Calculated properties

According to r2SCAN+rVV10 with HSE06 band edges, a Fm-3m HoS(100) contact on I4/mmm Sr2TiO4(001) (remark: this method failed a lab check: a barrier's change between two metals on one substrate; 4f levels left out) has a Schottky barrier height for electrons of -0.13 eV and a Schottky barrier height for holes of 3.66 eV.
At the r2SCAN with HSE06 band edges level, a film of VRh on CdSe(10-10) (remark: this method failed its lab check) shows a Schottky barrier height for electrons of -0.06 eV and a Schottky barrier height for holes of 1.47 eV.
According to r2SCAN with HSE06 band edges, a film of ZrVSi on H-terminated diamond(001) (remark: this method failed its lab check) has a Schottky barrier height for electrons of 4.94 eV and a Schottky barrier height for holes of 0.35 eV.
At the r2SCAN with HSE06 band edges level, TaB2 on diamond(001) (remark: this method failed its lab check) shows a Schottky barrier height for electrons of 4.19 eV and a Schottky barrier height for holes of 1.11 eV.
At the r2SCAN+rVV10 with HSE06 band edges level, a P63/mmc AuSn(10-10) contact on P21/c As2S3(010) (remark: this method failed a lab check: a barrier's change between two metals on one substrate) shows a Schottky barrier height for electrons of 0.88 eV and a Schottky barrier height for holes of 1.83 eV.
According to r2SCAN+rVV10 with HSE06 band edges, a P63/mmc Ta2GaC(0001) contact on Pna21 MgGeN2(010) (remark: this method failed a lab check: a barrier's change between two metals on one substrate) has a Schottky barrier height for electrons of 1.10 eV and a Schottky barrier height for holes of 3.07 eV.
According to r2SCAN+rVV10 with HSE06 band edges, Ir(001) on CaTiO3(001) (orthorhombic perovskite structure) has a Schottky barrier height for electrons of 0.63 eV.
According to r2SCAN with HSE06 band edges, a film of Ta on H-terminated diamond(110) (remark: this method failed its lab check) has a Schottky barrier height for electrons of 4.70 eV and a Schottky barrier height for holes of 0.59 eV.